F-43m InAs host with germanium incorporated at 3.7% of the arsenic lattice positions (6.6×10²⁰ cm⁻³), ordered neutral dopants, r2SCAN+rVV10 lattice parameters of the pristine host, spin-orbit coupling neglected
functional: TASK on r2SCAN geometries
remark: not checked against measurements
rigid-band Fermi energy measured downward from the valence band edge of the dopant-free host at matched hole density: 0.210 eV
rigid-band DOS at EF of the host at the same p-type carrier concentration: 4.9e+21 per eV per cm³

F-43m InP host with magnesium incorporated at 3.7% of the indium lattice positions (7.3×10²⁰ cm⁻³), ordered neutral dopants, r2SCAN+rVV10 lattice parameters of the pristine host, spin-orbit coupling neglected
functional: HSE06 on r2SCAN geometries
remark: not checked against measurements
energy difference between the valence band edge and the Fermi level (Ev − EF): 0.201 eV
CBM position above EF: 1.624 eV

GaAs (F-43m) with Si on 1.56% of the As sites (3.4×10²⁰ cm⁻³), periodic array of neutral dopants, at the undoped r2SCAN lattice, no spin-orbit coupling
functional: TASK on r2SCAN geometries
remark: not checked against measurements
E_VBM − EF of the pure host at equal hole concentration with a homogeneous compensating background charge: 0.151 eV

hexagonal SiC (4H, P6₃mc) with 1.0×10²¹ Ga atoms/cm³ occupying 2.08% of the Si positions, neutral dopants periodically arranged on hexagonal sites (4 C neighbors, symmetry 3m), undoped lattice constants from r2SCAN, SOC omitted
functional: LAK on r2SCAN geometries
remark: not checked against measurements; another form is close in energy, and other methods may prefer it
energy difference between the valence band edge and the Fermi level (Ev − EF): 0.140 eV
CBM position above EF: 3.126 eV

F-43m InP host with beryllium incorporated at 3.7% of the indium lattice positions (7.3×10²⁰ cm⁻³), ordered neutral dopants, r2SCAN+rVV10 lattice parameters of the pristine host, spin-orbit coupling neglected
functional: LAK on r2SCAN geometries
remark: not checked against measurements
energy difference between the valence band edge and the Fermi level (Ev − EF): 0.177 eV
CBM position above EF: 1.777 eV

Si3Ge (P-4m2) with Al on 4.17% of the Si sites (1.5×10²¹ cm⁻³), ordered alloy, periodic array of neutral dopants, site beside 2 Si and 2 Ge, at the undoped r2SCAN lattice, site symmetry mm2, no spin-orbit coupling
functional: LAK on r2SCAN geometries
remark: not checked against measurements; another form is close in energy, and other methods may prefer it
rigid-band Fermi energy measured downward from the valence band edge of the dopant-free host at matched hole density: 0.422 eV
rigid-band DOS at EF of the host at the same p-type carrier concentration: 6e+21 per eV per cm³

GaN (P63mc) with Zn on 2.08% of the Ga sites (9.2×10²⁰ cm⁻³), periodic array of neutral dopants, at the undoped r2SCAN lattice, no spin-orbit coupling
functional: TASK on r2SCAN geometries
remark: not checked against measurements
energy difference between the valence band edge and the Fermi level (Ev − EF): 0.106 eV
CBM position above EF: 3.025 eV

heavily Al-doped Si3Ge (P-4m2) with 6.25% substitution on the Ge sublattice (7.5×10²⁰ cm⁻³), ordered alloy, periodic dopants in charge state q = 0, undoped lattice parameters from r2SCAN, w/o SOC
functional: LAK on r2SCAN geometries
remark: not checked against measurements
energy difference between the valence band edge and the Fermi level (Ev − EF): 0.263 eV
CBM position above EF: 1.161 eV

4H-SiC (P63mc) with Ga on 2.78% of the Si sites (1.3×10²¹ cm⁻³), periodic array of neutral dopants, site beside 4 C (hexagonal), at the undoped r2SCAN lattice, site symmetry 3m, no spin-orbit coupling
functional: DFT (r2SCAN)
remark: not checked against measurements; another form is close in energy, and other methods may prefer it
E_VBM − EF of the pure host at equal hole concentration with a homogeneous compensating background charge: 0.196 eV

F-43m InAs host with magnesium incorporated at 1.56% of the indium lattice positions (2.8×10²⁰ cm⁻³), ordered neutral dopants, r2SCAN+rVV10 lattice parameters of the pristine host, spin-orbit coupling neglected
functional: TASK on r2SCAN geometries
remark: not checked against measurements
energy difference between the valence band edge and the Fermi level (Ev − EF): 0.116 eV
CBM position above EF: 0.810 eV

InAs (F-43m) with Ge on 6.25% of the As sites (1.1×10²¹ cm⁻³), periodic array of neutral dopants, at the undoped r2SCAN+rVV10 lattice, no spin-orbit coupling
functional: LAK on r2SCAN geometries
remark: not checked against measurements
rigid-band Fermi energy measured downward from the valence band edge of the dopant-free host at matched hole density: 0.273 eV
rigid-band DOS at EF of the host at the same p-type carrier concentration: 6.5e+21 per eV per cm³

GaAs (F-43m) with Si on 3.12% of the As sites (6.9×10²⁰ cm⁻³), periodic array of neutral dopants, at the undoped r2SCAN lattice, no spin-orbit coupling
functional: HSE06 on r2SCAN geometries
remark: not checked against measurements
E_VBM − EF of the pure host at equal hole concentration with a homogeneous compensating background charge: 0.232 eV

2H-WS2 (P63/mmc) with As on 2.08% of the S sites (7.7×10²⁰ cm⁻³), bulk layered crystal, periodic array of neutral dopants, at the undoped r2SCAN+rVV10 lattice, no spin-orbit coupling
functional: HSE06 on r2SCAN+rVV10 geometries
remark: not checked against measurements
E_VBM − EF of the pure host at equal hole concentration with a homogeneous compensating background charge: 0.469 eV

F-43m InAs host with cadmium incorporated at 3.12% of the indium lattice positions (5.6×10²⁰ cm⁻³), ordered neutral dopants, r2SCAN+rVV10 lattice parameters of the pristine host, spin-orbit coupling neglected
functional: DFT (r2SCAN)
remark: not checked against measurements
energy difference between the valence band edge and the Fermi level (Ev − EF): 0.175 eV
CBM position above EF: 0.305 eV

heavily Al-doped Si3Ge (P-4m2) with 3.12% substitution on the Ge sublattice (3.8×10²⁰ cm⁻³), ordered alloy, periodic dopants in charge state q = 0, undoped lattice parameters from r2SCAN, w/o SOC
functional: HSE06 on r2SCAN geometries
remark: not checked against measurements
E_VBM − EF of the pure host at equal hole concentration with a homogeneous compensating background charge: 0.186 eV

B-doped Ge (Fd-3m, 3.12 at.% substitutional B, 1.4×10²¹ cm⁻³), neutral dopants in a periodic supercell, undoped r2SCAN lattice parameters, without SOC, CBM taken at L
functional: TASK on r2SCAN geometries
remark: not checked against measurements
E_VBM − EF of the pure host at equal hole concentration with a homogeneous compensating background charge: 0.540 eV